Computed values

r²SCAN+rVV10 predicts that AsSbTe2Y4 in P2/m, no. 10 has a reflectance (450 nm) of 31 %, a reflectance (550 nm) of 27 %, a reflectance (633 nm) of 24 % and a reflectance (650 nm) of 23 %.
DFT (r2SCAN) predicts that InGa2F9 (indium gallium fluoride) in P321, no. 150 has a mean electron effective mass of 0.53 electron masses.
r²SCAN+rVV10 gives ordered Hg0.5Zn0.5Te in Cm, no. 8 a mean Bader charge (Hg) of 0.17 e, a mean Bader charge (Zn) of 0.60 e and a mean Bader charge (Te) of -0.38 e.
DFT (r2SCAN) gives lithium scandium double tungstate in C2/c, no. 15 a formation energy of -2.71 eV per atom.
r²SCAN+U gives Rb3Ca2PuO6 (rubidium calcium plutonium oxide) in C2/m, no. 12 a site moments (Pu) of 2.82 μB.
DFT (r2SCAN) predicts that Zr3Fe4Si4 (zirconium iron silicide) in Immm, no. 71 has a nearest neighbours (Fe–Si) of 2.37 Å and a nearest neighbours (Zr–Si) of 2.77 Å.
DFT (r2SCAN) predicts that LaPt2GaAl in I-4m2 has a quadrupole coupling size (Ga) of 5.73 MHz, a highest NQR line (Ga) of 2.86 MHz, a field gradient Vzz (Al) of -0.95 ×10²¹ V/m², a field gradient's asymmetry (Al) of 0.00, a quadrupole coupling size (Al) of 3.38 MHz and a highest NQR line (Al) of 1.01 MHz.
DFT (r2SCAN) gives BaMg4Pd2 intermetallic in P42/mnm, no. 136 a resistivity times mean free path along worst axis of 21.2 ×10⁻¹⁶ Ω m².